1. α-cristobalite SiO2(101) with 4.9 F per nm², then modified (O replaced by 2 F: 0.6 per nm²), recoil ejection of SiF2 from the surface, center-of-mass impulse on SiF2 along the outward normal, with its Si atom 1.00 Å below the highest atom and 2 Si-O bonds to the substrate, cell area 1.63 nm², T = 0 K: RPBE on r2SCAN geometries (remark: not checked against measurements) rigid separation energy of neutral SiF2 from the surface (no atoms relaxed) 9.33 eV
2. W5Si3 in I4/mcm, W vacancy complexed with a N interstitial (V_W–N_i), vacancy on the 16k W site, in a hole beside the vacant site: RPBE (remark: not checked against measurements; a lower pair with a displaced host atom isn't counted) defect formation energy relative to the lowest-energy N site at the W-rich limit where a native defect becomes spontaneous 1.25 eV, defect formation energy relative to the lowest-energy N site at the Si-rich limit where a native defect becomes spontaneous 0.74 eV, relative formation energy of N (most stable site = 0) at chemical potentials midway between the two limits 0.74 eV
3. the gas-phase dissociation CrO2(NEtMe)2 → CrO2(NEtMe) + NEtMe: PBE0-D3(BJ)//ωB97X-D3(BJ) (remark: not checked against measurements; the double hybrid and the other functionals disagree) BDE(0 K) 2.22 eV
4. splitting of surface-bound AlH(CH3)2 into surface-bound Al(CH3)2 and H on the Al/Sc-terminated (111) face of Al3Sc already carrying 10.3 adsorbed scandium atoms per square nanometer, periodic surface cell of 1.16 square nanometres: r2SCAN+rVV10//rev-vdW-DF2 (remark: the same calculation in rev-vdW-DF2 missed its lab check on clean surfaces' barriers; may include the slab's own magnetism) ETS − E(gas-phase reactant) -2.70 eV
5. amorphous oxide with a metal composition of In:Ga:Zn = 1:1:2, O atom (bonded to 1 In and 3 Zn; 3.90 Å from the defect) at interstitial H (charge +1; as a hydroxyl; nearest metals Zn at 2.5 Å, Zn at 2.5 Å, In at 2.7 Å, In at 2.7 Å and In at 2.7 Å): LAK on r2SCAN geometries (remark: such values missed their lab check; a learned potential made the glass; includes a lasting rearrangement of the glass) NQCC C_Q for ¹⁷O -2.46 MHz
6. HfZrO4 in Pc, Si on Hf's site next to a vacancy of O, polar orthorhombic phase, Hf and Zr in alternate (001) planes, charge -1, spin 1/2, on the O site with 2 Hf and 1 Zr at a mean 2.11 Å, about C1 symmetry, nucleus: O with 1 Hf at 2.02 Å and 2 Zr at 2.03 to 2.10 Å, 3.1 Å from the atom with the most spin: HSE isotropic ¹⁷O hyperfine constant A_iso -11.8 MHz, electron–nuclear dipolar coupling constant T for ¹⁷O (A∥ = A_iso + 2T) -1.27 MHz, ¹⁷O quadrupole coupling constant -0.91 MHz, quadrupolar asymmetry parameter ηQ 0.70, net spin within the atom's Voronoi cell 0.022 electrons, s-orbital spin population in the atom's PAW sphere 0.001 electrons
7. Ga2O3 in the amorphous state, O atom (bonded to 3 Ga at 1.83 to 1.98 Å) (the higher in coupling of 2 such), pristine, quenched model 8: r²SCAN (remark: such values missed their lab check; a learned potential made the glass) NQCC C_Q for ¹⁷O 5.45 MHz, ηQ 0.68
8. amorphous Ga-Zn oxide (Ga:Zn = 1:1), O atom (neighbours Ga at 1.83 Å (which has 4 O), Ga at 1.83 Å (4 O), Zn at 2.05 Å (5 O)), defect-free, quenched sample 1, 1 eV broadening, energy scale calibrated to ZnO's measured peak: r2SCAN with half a core hole (remark: such values missed their lab check; a learned potential made the glass) oxygen K-edge photoabsorption onset (defined by σ reaching 0.25 Mb) 532.71 eV, absorption-weighted mean photon energy ⟨E⟩ at the O K edge from 528 to 548 eV 539.15 eV, O K-edge XAS peak position (1st of 3 peaks) 535.7 eV, energy position of oxygen K-edge XANES peak 2 of 3 537.7 eV, E_peak (O K-edge absorption, peak 3 of 3) 540.9 eV
9. NbSi2 in P6_222, diffusion of interstitial Mo: r²SCAN (remark: not checked against measurements) migration energy for three-dimensional diffusion 0.87 eV, transition-state solution energy of Mo, highest saddle, vs. elemental bulk Mo 5.49 eV
10. AlNi in Pm-3m, bound I–vacancy pair, with the vacancy on the Al site,, iodine with 8 Ni and 6 Al in its coordination shell: r²SCAN (remark: not checked against measurements; the lowest interstitial has a host atom off its site, which may take a high barrier to reach; the small cell strains the interstitial, raising its energy; the lone vacancy reconstructs, with one Ni atom moved from its own site to a site of Al) vacancy trapping energy of interstitial iodine neglecting zero-point energy (positive when trapping is favorable) 7.02 eV, vacancy trapping energy of interstitial iodine with zero-point correction (positive when trapping is favorable) 7.02 eV
11. surface reaction CH3CHCH2N(CH3)CH3_ads → CH3N(CH3)CH2CHCH2_ads + H_ads on NiSi(010) terminated by both Ni and Si atoms (axis convention b < a < c): rev-vdW-DF2 (remark: this method missed its lab check) Ea from the adsorbed reactant 1.51 eV
12. gallium zinc oxide (amorphous, 2 Ga per 1 Zn), Zn atom (bonded to 4 O; 3.96 Å from the defect) at an O vacancy (charge 0; the missing O was bonded to 3 Ga; nearest metals Ga at 1.4 Å, Ga at 1.9 Å, Ga at 2.7 Å, Zn at 3.2 Å and Ga at 3.5 Å): r²SCAN (remark: such values missed their lab check; a learned potential made the glass; the sign means little, as η is near 1) C_Q (e²qQ/h) of ⁶⁷Zn -16.9 MHz, ηQ 0.91
13. p(2×2)-reconstructed Si(100) (initially bare, buckled dimers) after an uptake of 10.2 Cl atoms nm⁻², one impact of a neutral 50 eV Ar atom, incident along the surface normal, impact point 0.1 Å from the centre of the widest gap among the topmost atoms, path 0.29 Å from Cl at 1.1 Å below the top and 0.60 Å from Si at 3.0 Å below the top, substrate at 0 K, snapshot at maximum force on the projectile: PBEsol on r2SCAN geometries (remark: not checked against measurements; one trajectory, not a mean) PE vs. resting slab + distant projectile 24.32 eV
14. gaseous V(OH)(OEt)3, name: triethoxo(hydroxo)vanadium: G0W0@ωB97X-D3(BJ)//ωB97X-D3(BJ) (remark: not checked against measurements) EB of occupied level 7 (numbered from the HOMO, degenerate levels grouped) 12.2 eV, EB of occupied level 8 (numbered from the HOMO, degenerate levels grouped) 13.4 eV, EB of occupied level 9 (numbered from the HOMO, degenerate levels grouped) 13.7 eV, EB of occupied level 10 (numbered from the HOMO, degenerate levels grouped) 14.2 eV, EB of occupied level 11 (numbered from the HOMO, degenerate levels grouped) 14.5 eV, EB of occupied level 12 (numbered from the HOMO, degenerate levels grouped) 15.6 eV
15. cubic ZnS, Cr substituting for Zn (Cr_Zn), total magnetization (μB): 3 for q = +1, 4 for q = 0: DD-r2SCAN (remark: such values missed their lab check) classical (Franck-Condon) emission energy for radiative electron capture at charge +1 2.37 eV, vertical defect-to-conduction-band transition energy, initial charge 0 3.34 eV, classical (Franck-Condon) emission energy for radiative hole capture at charge 0 0.60 eV, vertical absorption energy for exciting a valence band electron to the defect at charge +1 1.57 eV
16. CHCHCHCHCH(a) → CHCHCHCHC(a) + H(a) on RuAl(110)-Al/Ru: harmonic transition-state theory on RPBE//rev-vdW-DF2 log10 k_fwd (s⁻¹) at 200 °C 13.0, log10 k_fwd (s⁻¹) at 300 °C 13.1, log10 k_fwd (s⁻¹) at 400 °C 13.1, log₁₀(k_−1/s⁻¹), reverse step, per site with θ = 1 for each reacting adsorbate, T = 300 °C 4.9